DFT results

In₂AuCl₃ (P-3m1, trigonal), at 1.5 GPa | PET-OMat-S (machine-learned potential) | volume: 27.2 Å³/atom
ordered Si₀.₅Ge₀.₂₅Sn₀.₂₅ (P3m1, trigonal), at 1 GPa | GFN1-xTB (tight binding) | lowest optical phonon frequency at Γ (imaginary shown as negative): 38.86 cm⁻¹
BaCaZr2O6 (Cmmm) | HSE06@PBE | calculated energy gap: 5.01 eV
KScSTe (R3m), +1.5% uniaxial strain along [11-20], other dimensions held | MACE-MPA-0+D3(BJ) (machine-learned potential) | strain energy: 1.425 meV/atom | σ_uniaxial (tensile > 0): 1.127 GPa